compound; space group; case; method; remark; result
(101̄0)-oriented hexagonal Mg₃Ca surface; P6₃/mmc; film thickness 11.7 Å; optB88-vdW; -; work function 3.0 eV
orthorhombic AlSc₆Mg₅; Cmmm; point defect Sn_Mg (next to 6 Mg and 8 Sc), 1 out of 15; HISS; -; density of states within about 0.4 eV of the Fermi level 0.621 states/eV per atom
(010)-oriented orthorhombic Al₅Pd₂Ba surface; Immm; film thickness 11.0 Å; BEEF-vdW; doubtful: it includes the strain energy of another functional's geometry; surface energy 1.2 J/m²
(100)-oriented tetragonal SnIn₂Ti₅ surface; I4/mmm; film thickness 10.3 Å; DFT-HSE06; doubtful: it includes the strain energy of another functional's geometry; surface energy 1.6 J/m²
WMo3S2Te6; P3m1; Sb substituting for Te (site 5 of 6), 1 in 18; PBEsol+DMFT; -; "largest lasting moment of a d shell in the paramagnet 0.088 μB; largest instantaneous moment of a d shell 1.778 μB"
In4GaAsSb4; I-4m2; (100) surface, 6.7 Å film; SevenNet-l3i5 (machine-learned potential); -; surface energy 0.3 J/m²
monoclinic ordered Hf₁.₅Zr₀.₅N; C2/m; point defect F_N (next to 4 Hf and 2 Zr), 1 out of 12; DFT-r2SCAN; -; "lattice constant a 11.84 Å; lattice constant b 3.243 Å; lattice constant c 11.23 Å; mean distance from the doped site to its 6 nearest neighbours 2.406 Å; change in volume per atom 0.312 %"
hexagonal Al₃CuNiPdZr₃; P6̄; -; DFT-r2SCAN; -; volume 17 Å³ per atom
CrPdAs; Pnma; (001) surface, 3.8 Å film; DFT-HSE06; -; net moment 1.4 μB per atom
Pt2PdSi4; R-3m; Ir substituting for Pt, 1 in 8; optB86b-vdW; doubtful: it includes the strain energy of another functional's geometry; substitution energy -0.1 eV
rhombohedral AgPt₂Sc₄; R3̄m; -; DFT-r2SCAN; doubtful: it includes the strain energy of another functional's geometry; energy of formation -0.9 eV per atom
monoclinic Zr₄Se₂TeS₅; Cm; -; r2SCAN+D3(BJ); -; volume 25 Å³ per atom
ScTaO4; P2/m; neutral Ta vacancy, 24-atom cell, from the pure elements; DFT (LDA); doubtful: it includes the strain energy of another functional's geometry; defect formation energy 14.4 eV
monoclinic Al₃Sc₃SiN₅; Cm; small pair separation; DFT-HSE06; -; "theoretical widest gap near the Fermi level 0.231 eV; theoretical gap between filled and empty levels 0.231 eV"
Cs3RbPb4Br12; Im-3m; -; DFT-PBEsol; doubtful: the cell and its end members may not have kept one structure; energy of mixing from CsPbBr3 and RbPbBr3 in the Pm-3m structure -0.029 meV/atom
hexagonal Zr₂HfB₆; P6/mmm; point defect Ti_Zr, 1 out of 12; r2SCAN+D3(BJ)-ATM; -; substitution energy 0.2 eV
tetragonal ZnRu₂O₆; P4₂/mnm; -; TM; doubtful: it includes the strain energy of another functional's geometry; energy of formation -1.0 eV per atom
(100)-oriented monoclinic Cu₇Au₃ surface; C2/m; film thickness 13.3 Å; r2SCAN+SOC; doubtful: it includes the strain energy of another functional's geometry; surface energy 1.5 J/m²
orthorhombic Ca₃SiO; Imma; point defect Te_Si, 1 out of 6; DFT-r2SCAN; -; substitution energy -0.5 eV
Mg2PdO4; Imma; neutral O vacancy (next to 3 Mg and 1 Pd), 56-atom cell; DFT-HSE06; doubtful; theoretical widest gap near the Fermi level 1.064 eV
(100)-oriented tetragonal Cu₃Ag₄ surface; I4mm; film thickness 5.6 Å; DFT-PBEsol; doubtful: the cells may differ in a second way, such as a distortion that only some of them made, so their differences needn't come from the stated change; density of states within about 0.2 eV of the Fermi level 0.308 states/eV per atom
monoclinic GaNa₄I₅; C2/m; -; PET-OMat-S (machine-learned potential); -; lowest optical phonon at the zone centre (negative if imaginary) 35.67 cm⁻¹
monoclinic ordered InTe₀.₂₅S₀.₇₅; Pm; point defect Ge_In (site 3 of 4), with 6.25% germanium; DFT-r2SCAN; -; "lattice constant a 4.862 Å; lattice constant b 4.065 Å; lattice constant c 10.95 Å; mean distance from the doped site to its 4 nearest neighbours 2.713 Å; change in volume per atom -0.964 %"
tetragonal Ga₂S₂Te; I4₁md; point defect Be_Ga, 1 out of 16; DFT-r2SCAN; -; substitution energy 0.7 eV